With PBEsol on r2SCAN geometries, we obtain for Re on Ru's site at the I1 stacking fault on (0001) in Ru (P63/mmc) (remark: not checked against measurements; the reference site may not be converged) a segregation energy at the site closest to the fault plane (negative = bound) of 0.012 eV and a ΔE_seg (most favorable site near the fault, negative = segregation favored) of -0.022 eV.

Calculations on selenium replacing phosphorus at the intrinsic stacking fault on the (111) plane in indium phosphide (InP) (F-43m) (q = +1) with HSE06 on r2SCAN geometries (VASP) (remark: not checked against measurements; uncertain by about 0.005 eV from the potential step across the fault) yield a dopant segregation energy at the site closest to the fault plane, taken from the side of the polar fault with the lower dopant energy, negative values meaning segregation is favored of 0.011 eV and a minimum segregation energy over sites near the planar fault, for the side of the polar fault on which the defect has the lower energy, negative if bound to the fault of -0.007 eV.

Calculations on titanium on the copper sublattice at the γ_us configuration for (110) slip by 1/2[1-10] in copper (Cu) (Fm-3m) with PBEsol on r2SCAN geometries (remark: not checked against measurements; the reference site may not be converged) yield a segregation energy at the site closest to the fault plane (negative = bound) of -0.002 eV and a ΔE_seg (most favorable site near the fault, negative = segregation favored) of -0.113 eV.

With r2SCAN meta-GGA, we obtain for lead on the iridium sublattice at the γ_us configuration for (111) slip by 1/6[11-2] in iridium (Ir) (Fm-3m) (remark: not checked against measurements) a segregation energy at the site closest to the fault plane (negative = bound) of -0.466 eV and a change in fault energy per 1% of sites, estimated for a dilute random solid solution of -24.3 mJ/m².

Calculations on Te_Si at the (0001) I3 (T2) stacking fault in silicon (Si) (P63/mmc) (q = 0) with HSE06 on r2SCAN geometries (VASP) (remark: not checked against measurements) yield a segregation energy at the site closest to the fault plane (negative = bound) of 0.090 eV and a ΔE_seg (most favorable site near the fault, negative = segregation favored) of -0.022 eV.

Calculations on a single Ge-for-Co substitution 0.1 Å under the mixed Co–Si termination of CoSi(100) with RPBE on rescaled rev-vdW-DF2 geometries (remark: the same calculation in rev-vdW-DF2 missed its lab check on pure metals) yield an E_segr from a like site at 4.3 Å depth to this site (negative if exothermic) of -3.01 eV.

Calculations on Al_Ga at the (111) CTB in gallium antimonide (GaSb) (F-43m) (rotation-type twin, total supercell charge 0) with HSE06 on r2SCAN geometries (remark: not checked against measurements) yield a segregation energy at the site closest to the fault plane (negative = bound) of -0.002 eV and a ΔE_seg (most favorable site near the fault, negative = segregation favored) of -0.008 eV.

Calculations on substitutional Pd on the Sc sublattice at an anti-phase boundary on (111) in scandium trialuminide (Al3Sc) (Pm-3m) (R = 1/2[1-10]) with PBEsol on rescaled r2SCAN geometries (VASP) (remark: not checked against measurements; the reference site may not be converged; a lower structure may be missing) yield a segregation energy at the site closest to the fault plane (negative = bound) of -0.660 eV.

With r2SCAN (VASP), we obtain for Te on Ge's site at the intrinsic stacking fault on (111) in Ge (Fd-3m) (charge 0) (remark: not checked against measurements; the reference site may not be converged; the charge may not stay on the guest; a lower structure may be missing) a segregation energy at the site closest to the fault plane (negative = bound) of -0.376 eV and a change in fault energy per 1% of sites, estimated for a dilute random solid solution of -14.7 mJ/m².

Calculations on zirconium on the tungsten sublattice at the γ_us configuration for (110) slip by 1/2[1-11] in tungsten (W) (Im-3m) with PBEsol on r2SCAN geometries (remark: not checked against measurements) yield a segregation energy at the site closest to the fault plane (negative = bound) of -0.258 eV.

Calculations on one Ga atom in Mo(100) (substitutional site, top surface layer) with RPBE on rescaled rev-vdW-DF2 geometries (remark: the same calculation in rev-vdW-DF2 missed its lab check on pure metals; reference state: run without spin, though it may be magnetic) yield an E_segr from a like site at 4.6 Å depth to this site (negative if exothermic) of -1.91 eV.

With r2SCAN+rVV10 on rescaled rev-vdW-DF2 geometries, we obtain for Ge_Ni in the outermost plane of δ-Ni2Si(100) (Ni termination) (c > a > b cell setting) (remark: the same calculation in rev-vdW-DF2 missed its lab check on pure metals) an E_segr from a like site at 4.4 Å depth to this site (negative if exothermic) of -2.68 eV.

With r2SCAN (VASP), we obtain for V substituting for Si at the (0001) triple Shockley-type stacking fault, (5,3) in Zhdanov notation, in silicon carbide (SiC) (P63mc) (4H, Zhdanov sequence towards the Si face, q = +1) (remark: not checked against measurements; uncertain by about 0.01 eV from the potential step across the fault) an energy change on moving the guest from a bulk cubic site on its lower-energy side of the polar fault to the site nearest the fault plane (negative if bound) of 0.141 eV and an energy change on moving the guest from a bulk cubic site on its lower-energy side of the polar fault to the lowest-energy site near the fault (negative if bound) of 0.082 eV.

Calculations on copper on the silver sublattice at the γ_us configuration for (111) slip by 1/6[11-2] in silver (Ag) (Fm-3m) with r2SCAN meta-GGA (remark: not checked against measurements) yield a segregation energy at the site closest to the fault plane (negative = bound) of 0.009 eV, a ΔE_seg (most favorable site near the fault, negative = segregation favored) of 0.001 eV and a change in fault energy per 1% of sites, estimated for a dilute random solid solution of -0.2 mJ/m².

Calculations on H interstitial at the (0001) I2 stacking fault in osmium (Os) (P63/mmc) with PBEsol on r2SCAN geometries (remark: not checked against measurements) yield a ΔE_seg, most favourable site in the fault, negative values favouring segregation of -0.228 eV.

Calculations on substitutional O at a top-layer Al site of the Al-terminated NiAl(100) surface (off-site relaxation of O) with rev-vdW-DF2 (remark: this method missed its lab check on pure metals; metastable, as the impurity lies over 1 eV lower away from the site) yield an E_segr from a like site at 5.7 Å depth to this site (negative if exothermic) of -2.56 eV.

With r2SCAN meta-GGA, we obtain for substitutional Sn on the As sublattice at an anti-phase boundary on (110) in indium arsenide (InAs) (F-43m) (with an in-plane translation away from the ideal structure, q = -1) (remark: not checked against measurements; the reference site may not be converged) a segregation energy at the site closest to the fault plane (negative = bound) of -0.561 eV.

Calculations on manganese replacing rhodium at the intrinsic stacking fault on the (111) plane in rhodium (Rh) (Fm-3m) with r2SCAN meta-GGA (remark: not checked against measurements) yield a segregation energy at the site closest to the fault plane (negative = bound) of -0.129 eV.

Calculations on Cu_Cd at the (111) CTB in cadmium telluride (CdTe) (F-43m) (rotation-type twin, total supercell charge -1) with HSE06 on r2SCAN geometries (remark: not checked against measurements) yield a dopant segregation energy at the site closest to the fault plane, taken from the side of the polar fault with the lower dopant energy, negative values meaning segregation is favored of 0.018 eV and a minimum segregation energy over sites near the planar fault, for the side of the polar fault on which the defect has the lower energy, negative if bound to the fault of 0.000 eV.

With HSE06 on r2SCAN geometries, we obtain for arsenic at a substitutional nitrogen site at the extrinsic stacking fault on the (0001) plane in gallium nitride (GaN) (P63mc) (q = 0) (remark: not checked against measurements) a segregation energy at the site closest to the fault plane (negative = bound) of -0.109 eV and a ΔE_seg (most favorable site near the fault, negative = segregation favored) of -0.124 eV.

With r2SCAN meta-GGA, we obtain for S substituting for N at the I1 intrinsic stacking fault on (0001) in aluminum nitride (AlN) (P63mc) (q = +1) (remark: not checked against measurements) a dopant segregation energy at the site closest to the fault plane, taken from the side of the polar fault with the lower dopant energy, negative values meaning segregation is favored of 0.016 eV and a minimum segregation energy over sites near the planar fault, for the side of the polar fault on which the defect has the lower energy, negative if bound to the fault of -0.029 eV.

Calculations on the Si-terminated IrSi(011) slab with Sn substituted at one Si site 2.7 Å below the surface (c > a > b cell setting) with r2SCAN+rVV10 on rescaled rev-vdW-DF2 geometries (remark: the same calculation in rev-vdW-DF2 missed its lab check on pure metals; reference state: a whole plane shifted sideways, so it may depend on the slab's size) yield an E_segr from a like site at 4.5 Å depth to this site (negative if exothermic) of -0.08 eV.

Calculations on arsenic replacing aluminum at the intrinsic stacking fault on the (111) plane in aluminum antimonide (AlSb) (F-43m) (q = 0) with PBEsol on rescaled r2SCAN geometries (VASP) (remark: not checked against measurements) yield a segregation energy at the site closest to the fault plane (negative = bound) of -0.129 eV.

With HSE06 on r2SCAN geometries, we obtain for In substituting for Cd at the I2 intrinsic stacking fault on (0001) in cadmium sulfide (CdS) (P63mc) (q = +1) (remark: not checked against measurements) a dopant segregation energy at the site closest to the fault plane, taken from the side of the polar fault with the lower dopant energy, negative values meaning segregation is favored of 0.044 eV and a minimum segregation energy over sites near the planar fault, for the side of the polar fault on which the defect has the lower energy, negative if bound to the fault of 0.008 eV.